Calculated properties

With DFT (r2SCAN), we obtain for NaLiS (P4/nmm) a rigidity modulus of 26.3 GPa and a modulus of elasticity of 64 GPa. Calculations on LiGa2BrCl6 (P1) with r2SCAN+rVV10 yield a rigidity modulus of 6.2 GPa and a modulus of elasticity of 15.7 GPa. With DFT (r2SCAN), we obtain for BaZnC₂O₆ (#166) a rigidity modulus of 28 GPa and a modulus of elasticity of 76 GPa. With DFT (r2SCAN), we obtain for ScVO4 (Cmcm) a rigidity modulus of 50 GPa and a modulus of elasticity of 128 GPa. With r2SCAN+rVV10, we obtain for TlCl₂ (#88) a rigidity modulus of 5 GPa and a modulus of elasticity of 14 GPa. With DFT (PBE), we obtain for PdO (#84) a rigidity modulus of 53 GPa and a modulus of elasticity of 144 GPa. Calculations on AuVS2 (R3m) with DFT (r2SCAN) yield a rigidity modulus of 36 GPa and a modulus of elasticity of 93 GPa. Calculations on NbNiB (Cmcm) with DFT (PBE) yield a rigidity modulus of 141.2 GPa and a modulus of elasticity of 354 GPa.